Simulation summary

Q: What does ωB97M-V//ωB97X-D3(BJ) give for dissociative electron capture by gaseous GeCl3(NC4H8) to give GeCl2(NC4H8)⁻ and atomic chlorine (ligand: pyrrolidino) (remark: not checked against measurements)?
A: The 0 K thermochemical threshold energy is 0.71 eV.

Task: estimate the r²SCAN-D4//ωB97X-D3(BJ) result for dissociative electron capture by gaseous CrO2I2 to give CrO2I⁻ and atomic iodine (remark: not checked against measurements; the double hybrid and the other functionals disagree).
Answer: 0 K thermochemical threshold energy -1.05 eV